clean (0001) surface of ruthenium, reaction Hf(NO3)4 → HfN4O12* (with its ring open) at a full inhibitor layer of (dimethylamino)trimethylsilane (bound by SiMe3(NMe2) → SiC5H14N* + ½ H2; 1.9 per nm²), surface cell area 1.57 nm² by optB88-vdW//r²SCAN+rVV10 (remark: not checked against measurements; other bonds change too; the inhibitors move aside, over an unknown barrier) => E(adsorbed products) − E(separated reactants) -4.96 eV
polar Pca2₁ Hf0.5Zr0.5O2 containing Al on 6.25% of cation sites together with compensating O-site vacancies on 1.56% of O sites, (111) film, in-plane biaxial strain +2%, a single quasi-random Hf15Zr15Al2O63 configuration by r²SCAN+rVV10 => cell volume normalized per cation site 33.80 Å3, mean displacement of the anions along the polar axis from the cubic fluorite positions 0.200 angstrom, average in-plane stress (positive = tensile, negative = compressive) 3.4 GPa
amorphous SiO2 containing one OH for every six silicon atoms (simulated as Si36O75H6), one Ar atom, lowest-energy interstitial site of one cell, centre 3.29 Å from the nearest pristine host atom, shortest contact with the host Ar···O 3.30 Å by r²SCAN+rVV10 (remark: not checked against measurements; the glass is a bond-switching model) => E(host + dissolved gas) − E(host) − E(free gas) -0.26 eV, ZPE correction to E_sol 0.01 eV
third transition structure along the Si–N scission pathway for the aqueous reaction of OH⁻ with silicon nitride modeled as a SiH(OH)2-NHSiH3 cluster, 3 further explicit waters, etchant at 1 mol/L, associative path; at this point: Si-N breaks by ωB97M-V/SMD//B3LYP-D4 => WBI of the Si–N bond to the leaving group 0.23, IAO-derived charge of the silicon center 1.64 e, IAO-derived partial atomic charge on the N being displaced -0.98 e
a-SiO2 with a surface OH coverage of 4.1 per nm², reaction O-H* + Ru(tmm)(CO)3 → O-Ru(CO)3(tmm·H)* (Ru(tmm)(CO)3 = tricarbonyl(trimethylenemethane)ruthenium) at a full inhibitor layer of pivalic acid (bound by tBuCOOH + OH* → C5H9O2* + H2O; 2.8 per nm²), less one molecule per cell,, surface cell area 1.45 nm² by rev-vdW-DF2//r²SCAN+rVV10 (remark: not checked against measurements; one patch of a glass that a learned potential made; the slab has a lower form) => E(adsorbed products) − E(separated reactants) -0.33 eV
an O vacancy near the interface of SiO2 on Si(001), 5.9 Å into the amorphous SiO2 from interface 1, total charge 0, reaction: Si-Si + HF → Si-F + H-Si by r²SCAN+rVV10 (remark: one path at one site in one model; not checked against measurements) => relative energy of the initial state (zero: separated neutral site and HF gas molecule) 0.49 eV, ETS − E(site⁰) − E(HF, gas) 1.15 eV, FS energy referenced to the separated reactants, neutral site and gas-phase HF -1.44 eV
gaseous ReBr5, name: rhenium pentabromide by r²SCAN-D4//ωB97X-D3(BJ) (remark: not checked against measurements) => IE_v 8.51 eV, adiabatic ionisation potential (AIP) 8.68 eV, EA (vertical) 3.08 eV, EA (adiabatic) 3.60 eV, anion VDE 3.93 eV
molecular O2 trapped interstitially in an amorphous In/Ga/Zn oxide, In:Ga:Zn = 3:1:1, site by a void, relaxed structure for q = 0: triplet O2, zero metal coordination on each O by HISS (remark: a learned potential made the glass; not checked against measurements, and a related check on crystals missed; one site in one model) => defect correlation energy U_eff 0.69 eV
InGaZnO4 in the amorphous phase, In atom (bonded to 6 O and 1 H; to 6 O without the defect; 2.08 Å from the defect) at an O vacancy holding one H (charge -1; as H on metal; the missing O was bonded to 2 In, 1 Ga and 1 Zn; nearest metals In at 1.6 Å, In at 2.0 Å, Zn at 2.2 Å, Ga at 3.3 Å and Ga at 3.4 Å) by HSE06 on r²SCAN geometries (remark: such values missed their lab check, which had only other elements; a learned potential made the glass; metals trap two of the electrons, and in HSE06 such forms are almost never as stable as charge +1) => ¹¹⁵In nuclear quadrupole coupling constant (C_Q) -152 MHz
Sr-doped wurtzite ZnO with Sr on 25% of cation sites, 0 GPa, one Zn36Sr12O48 quasirandom supercell, lowest of the unconstrained ferroelectric switching paths found, 48 formula units by r²SCAN+rVV10 => volume per cation at the transition state 27.27 Å3, c/a ratio at the transition state 1.588, computed E_gap (at the transition state) 1.7 eV
the gas-phase dissociative ionization e⁻ + PtCl(CO)2 → PtCl(CO) + CO⁺ + 2 e⁻ by PBE0-D3(BJ)//ωB97X-D3(BJ) (remark: not checked against measurements) => thermochemical threshold Eth(0 K) 15.11 eV
O on freestanding ML-WSe2, 0.66 adsorbates per nm² by ωB97M-V//r²SCAN+rVV10 (remark: not checked against measurements) => binding energy to the surface (negative if bound) -2.88 eV, adsorption energy using one-half the total energy of free O2 as the zero -0.20 eV
orthorhombic disilicon dinitride oxide [Cmc21, #36], Al substitutional on Si (Al_Si), charge +1, spin 1, about C1 symmetry, nucleus: Si with 1 O at 1.60 Å and 3 N at 1.70 to 1.77 Å, 1.77 Å from the atom with the most spin, mean of 2 alike by HSE06 hybrid DFT (remark: the isotropic part lacks core polarization) => isotropic HFCC of ²⁹Si 12.1 MHz, ²⁹Si anisotropic hyperfine parameter b (with A∥ = a + 2b) -0.17 MHz
decomposition of chemisorbed or physisorbed Al(CH3)Cl2 to surface-bound Al(CH3)Cl and Cl on Al/Co-terminated CoAl(110) by RPBE//rev-vdW-DF2 (remark: the saddle is mainly another motion than the bond's breaking) => forward activation barrier from the adsorbed reactant 0.03 eV, apparent activation energy relative to the gas-phase reactant -0.74 eV
gas-phase dissociative ionization e⁻ + MeCH=NH → HCNH + CH3⁺ + 2 e⁻, parent molecule: ethanimine by ωB97M-V//ωB97X-D3(BJ) => thermochemical threshold Eth(0 K) 13.58 eV
gaseous WI2, name: tungsten diiodide by ωB97M-V without VV10//ωB97X-D3(BJ) => dipole moment μ 1.42 D
S–Tc pair (neutral atoms, isolated), lowest-energy electronic state found by scalar-relativistic r²SCAN => ΔE from the lowest to the next-lowest electronic configuration found at R = 0.25 Å 0.70 eV, ΔE from the lowest to the next-lowest electronic configuration found at R = 0.3 Å 0.44 eV, ΔE from the lowest to the next-lowest electronic configuration found at R = 0.35 Å 0.98 eV, ΔE from the lowest to the next-lowest electronic configuration found at R = 0.4 Å 0.31 eV, ΔE from the lowest to the next-lowest electronic configuration found at R = 0.45 Å 0.37 eV, ΔE from the lowest to the next-lowest electronic configuration found at R = 0.5 Å 0.89 eV
LuNi4B [P6/mmm], r2SCAN structure by DFT (PBEsol) => average Fermi velocity 4.19 ×10⁵ m/s
rutile (titanium(IV) oxide), vacancy–vacancy defect pair (v_Ti–v_O), charge -1, spin 1/2, about C1 symmetry, nucleus: O with 2 Ti at 1.98 to 2.01 Å, with the most spin by HSE06 hybrid DFT (remark: this charge is never the stable one) => smallest-magnitude principal value of the ¹⁷O hyperfine tensor 81.3 MHz, intermediate-magnitude principal value of the ¹⁷O hyperfine tensor 83.0 MHz, principal component of A(¹⁷O) with the largest absolute value -299 MHz, A_iso^core(¹⁷O) 111 MHz
[In(C3H4N2)2(H2O)4]3+ (solvent: water), octahedral, singlet, ligand bound by 2 ring N, protonated at ring N ×2; ligand, in any protonation state: pyrazole by B3LYP-D4/C-PCM with 12 explicit outer waters => dav(In–N_ring) 2.218 angstrom, mean In–O(water) bond distance 2.219 angstrom, no. of H-bonds donated to outer H₂O 9, number of hydrogen bonds accepted from outer-sphere water molecules 1
cubic gold [Fm-3m, #225], free-standing (111) nanofilm (thickness 0.71 nm), 3 ML, T = 300 K, I ∥ [10-1], atomic-sphere projection by r2SCAN meta-GGA => fraction of the ballistic conductance carried by layer 1 from the top 34.9 %, fraction of the ballistic conductance carried by layer 2 from the top 30.1 %
a-InGaZnO (In:Ga:Zn = 1:3:6), O atom (bonded to 3 Zn; 3.59 Å from the defect) at an O vacancy holding one H (charge +1; as H on metal; the missing O was bonded to 2 Ga and 1 Zn; nearest metals Ga at 1.8 Å, Zn at 2.3 Å, Ga at 2.3 Å, Zn at 3.1 Å and Ga at 3.1 Å) by r2SCAN meta-GGA (remark: such values missed their lab check; a learned potential made the glass) => C_Q(¹⁷O) 4.51 MHz, asymmetry parameter η of the electric field gradient tensor 0.73
gaseous Y(EtCp), name: (ethylcyclopentadienyl)yttrium by ωB97M-V//ωB97X-D3(BJ) (remark: not checked against measurements) => anion VDE 0.28 eV
monoclinic Al3N4Y [Cm, #8], Fe substitutional on Al (Fe_Al), atomically ordered alloy, substitution at the 2a Wyckoff site, 4 neighbouring N atoms, average site–N distance 1.96 Å by HSE06 hybrid DFT (remark: this method missed its lab check) => lowest stable charge state q -1 e
pristine molybdenum (110) substrate, Cl atom (bonded to Si) of intact adsorbed Si(nPr)Cl3, adsorbate coverage of 0.89 per nm² by r²SCAN+rVV10 (remark: at best metastable, as a reacted form is lower) => Cl–Si bond length 2.04 angstrom, height above the topmost non-hydrogen atom of the adsorbate-free surface 5.6 angstrom
Co_5 cluster on the clean TiC(100) surface, lowest-energy structure found, unreacted with the surface by r²SCAN+rVV10 (remark: this method missed its lab check; rests on an intact structure that is metastable against reacting with the surface) => Eb = [n E_adatom/slab − E_cluster/slab − (n − 1) E_slab]/n 0.90 eV, detachment energy of one atom to an isolated adatom 0.98 eV, binding energy per atom relative to free atoms (positive = bound) 3.86 eV, binding energy relative to separate adsorbed clusters of 3 and 2 atoms (positive if bound) 1.53 eV
fragmentation of adsorbed Al(CH3)Br into AlBr and CH3 adspecies on Al-terminated Al3Ti(110) by r²SCAN+rVV10//rev-vdW-DF2 (remark: the same calculation in rev-vdW-DF2 missed its lab check; the top lies below the separated reactants or products) => forward activation barrier from the adsorbed reactant 0.45 eV
hydroxylated α-Al2O3(0001), with 15.3 bridging OH per nm², band of the O-H stretch of weakly hydrogen-bonded OH bonded to two Al (mixed with the O-H stretch of OH bonded to two Al; one mode per cell) at the reacting site after the step O-H* + SiH2Cl2 → O-SiH2Cl* + HCl, 1.4 nm² cell by DFT (PBEsol) (remark: not checked against measurements; the product may have lower forms; rough, from few k-points) => IR band intensity per simulation cell (sum over both field directions parallel to the surface) 110 km/mol
β-Si3N4(0001) with 6.0 NH2 and 6.0 NH per nm², band of the antisymmetric C-H stretch of CH3 bonded to N (the 3rd highest in wavenumber of 3 such; 4 modes per cell) at the reacting site after the step N-H* + HfCp(NMe2)3 → N-Hf(C5H5)(NMe2)2* + HNMe2, 1.5 nm² cell by DFT (PBEsol) (remark: the product may have lower forms) => mean bond length ⟨r⟩ of the stretching bonds 1.113 angstrom
cubic ceric oxide, As at an interstitial site (As_i) by DD-RSH-CAM (remark: a lower state may be missing; r2SCAN misplaces the host's 4f levels; this method missed its lab check) => (3+/2+) level relative to the valence band maximum 3.32 eV, (3+/2+) level's depth below the conduction band minimum 1.82 eV, (2+/0) level relative to the valence band maximum 3.62 eV, (2+/0) level's depth below the conduction band minimum 1.52 eV, (0/-) level relative to the valence band maximum 3.68 eV, (0/-) level's depth below the conduction band minimum 1.45 eV
a-Ga-Zn-O (cation ratio Ga:Zn = 1:5), Zn atom (bonded to 3 O and 1 H; to 4 O without the defect; 1.66 Å from the defect) at an O vacancy holding one H (charge +1; as H on metal; the missing O was bonded to 4 Zn; nearest metals Zn at 1.7 Å, Zn at 2.1 Å, Zn at 2.7 Å, Zn at 2.7 Å and Ga at 3.2 Å) by HSE06 on r²SCAN geometries (remark: such values missed their lab check; a learned potential made the glass) => electric quadrupole interaction constant C_Q(⁶⁷Zn) 18.0 MHz
Ni_3 cluster adsorbed on Cu(100), lowest-energy structure lying parallel to the surface by r²SCAN+rVV10 => shortest Ni-Ni distance in the cluster 2.32 angstrom, minimum distance to surface Cu atoms 2.34 angstrom, sum of the Bader charges of the cluster atoms -0.09 e, cluster net spin magnetic moment from Hirshfeld analysis 2.4 μB, adhesion energy of the cluster to the support, without cluster relaxation energy (positive = attractive) 7.69 eV